We ran vdW-DF2 on NaF3 (R-3m) (remark: doubtful) and found that its hole eff. mass (directional harmonic avg.) is 5.192 m_0. We ran DFT (PBEsol) on rhombohedral AuCa2O2Br (R-3m, #166) (remark: doubtful) and found that its hole eff. mass (directional harmonic avg.) is 6.792 m_0. When a 2D sheet of monoclinic Ge3S2I2 (C2/m, #12) (number of layers: 1) is calculated with DFT-LDA (remark: doubtful), the hole eff. mass (directional harmonic avg.) is 0.125 m_0. When orthorhombic SnZn2Cu4GeSe8 (Amm2, #38) is calculated with AK13 (remark: doubtful: the gap is so narrow that the bands may be inverted), the hole eff. mass (directional harmonic avg.) is 0.238 m_0. When orthorhombic ZnMg2S2Se (Cmc2_1, #36) is calculated with TM, the hole eff. mass (directional harmonic avg.) is 0.642 m_0. We ran rev-vdW-DF2 on rhombohedral Zn4SSe2Te (R3m, #160) (remark: doubtful: the gap is so narrow that the bands may be inverted) and found that its hole eff. mass (directional harmonic avg.) is 0.186 m_0. We ran HSE06 hybrid DFT on a sheet of MnPdO4 (C2/m) (1 layer) (remark: not the ground state) and found that its hole eff. mass (directional harmonic avg.) is 4.412 m_0 and its highest spin magnetic moment among all atomic sites is 2.838 Bohr magnetons. When orthorhombic GaTlS2 (I222, #23) is calculated with r2SCAN meta-GGA, the hole eff. mass (directional harmonic avg.) is 0.618 m_0. We ran TM on rhombohedral RbCsBr2F12 (R-3m, #166) (remark: doubtful) and found that its hole eff. mass (directional harmonic avg.) is 6.903 m_0. When tetragonal HgPtCs2Br6 (I4/mmm, #139) is calculated with DFT (PBEsol) (remark: doubtful), the hole eff. mass (directional harmonic avg.) is 0.173 m_0. When monoclinic Al2In2BAs5 (Cm, #8) is calculated with r2SCAN meta-GGA, the hole eff. mass (directional harmonic avg.) is 0.150 m_0. We ran r2SCAN meta-GGA on anti-Ruddlesden–Popper Ca4As2O (I4/mmm) and found that its hole eff. mass (directional harmonic avg.) is 0.504 m_0.